We ran PBEsol (partly with r²SCAN force constants) + T-matrix and Boltzmann transport on an As_In center in bixbyite diindium trioxide in Ia-3 (In position of site symmetry S6, defect charge +2, defect density 1E20/cm³, electron-phonon scattering not included) (remark: the same calculation in r2SCAN missed its lab check on dopants that give free carriers; the defect's scattering is probably a little low) and found that its phonon thermal conductivity k_ph at room temperature for a Casimir length of 20 nm is 3.35 W/m-K, its phonon thermal conductivity k_ph at room temperature for a Casimir length of 100 nm is 5.57 W/m-K and its phonon thermal conductivity k_ph at room temperature for a Casimir length of 1000 nm is 9.38 W/m-K.
When a Fe_i center in carbon (C) in Fd-3m (charge state -1, 1 unpaired electron, free-carrier scattering neglected, defect concentration 1 × 10²⁰ cm⁻³) is calculated with HSE06 (partly with r²SCAN force constants) + T-matrix and Boltzmann transport (remark: the same calculation in r2SCAN missed its lab check on dopants that give free carriers; leaves out scattering by the defect's spin or reorientation; rough, as its spin state depends on the k-points), the phonon thermal conductivity k_ph at room temperature for a Casimir length of 20 nm is 53.9 W/m-K, the phonon thermal conductivity k_ph at room temperature for a Casimir length of 100 nm is 115 W/m-K and the phonon thermal conductivity k_ph at room temperature for a Casimir length of 1000 nm is 175 W/m-K.